{"compound": "tetragonal Pd6NiAg", "space_group": "P4/mmm, #123", "system": "uniaxial strain ∥ [001]: +1%, transverse dimensions constant", "method": "vdW-DF2", "remark": "doubtful", "magnetic moment per atom [μB per atom]": 0.2}
{"compound": "tetragonal SrMnAl6", "space_group": "P4/mmm, #123", "method": "SCAN+rVV10", "magnetic moment per atom [μB per atom]": 0.4}
{"compound": "rhombohedral C6H18Cr2N12", "space_group": "R-3, #148", "system": "4 GPa", "method": "PBEsol+SOC", "magnetic moment per atom [μB per atom]": 0.2}
{"compound": "orthorhombic MnPd7", "space_group": "Cmmm, #65", "method": "PBEsol", "magnetic moment per atom [μB per atom]": 0.6}
{"compound": "triclinic Ag2AlFeCl6I2", "space_group": "P1, #1", "system": "FM spin arrangement", "method": "HSE06", "magnetic moment per atom [μB per atom]": 0.4}
{"compound": "tetragonal RuCo4Ga3", "space_group": "P4/mmm, #123", "method": "PBEsol", "remark": "doubtful", "magnetic moment per atom [μB per atom]": 0.1}
{"compound": "trigonal Mn2Ga3", "space_group": "P-3m1, #164", "system": "(0001)-plane biaxial strain: -1.2%", "method": "PBEsol", "magnetic moment per atom [μB per atom]": 0.6}
{"compound": "tetragonal Fe4Co3Ni", "space_group": "I4/mmm, #139", "system": "at the lattice parameters of Fe4Ir3Ni", "method": "r2SCAN", "magnetic moment per atom [μB per atom]": 2.2}